Computed values

When the Ir_Ti defect in 1T-TiTe2 (1 in 9) is calculated with HSE06, the electronic DOS in a window of about ±0.4 eV centered on the Fermi energy is 0.212 states/eV per atom.